## La₂Si₂O₇ glass, one Ne atom, at one cell's bottleneck, in a ring of 3 La, 1 Si and 4 O atoms, centred 1.3 Å from the nearest atom of the undisturbed glass, closest contact Ne to O 2.42 Å
rev-vdW-DF2 on r2SCAN+rVV10 geometries results
remark: not checked against measurements; a learned potential made the glass; bonds of the glass change; a structure isn't fully relaxed
barrier to diffusion (highest point of the easiest path through the glass, relative to the lowest site): 1.64 eV

## WO₃ glass, one Ar atom, diffusion bottleneck in a single cell, its center 3.4 Å from the closest atom of the guest-free glass, closest contact d(Ar–O) = 3.40 Å
r2SCAN on r2SCAN+rVV10 geometries results
remark: not checked against measurements; a learned potential made the glass; its cells are open ones, with large voids; one of the path's saddles is unconfirmed, so the barrier may be too low; counted from a lower form of the glass
barrier to diffusion (highest point of the easiest path through the glass, relative to the lowest site): 0.05 eV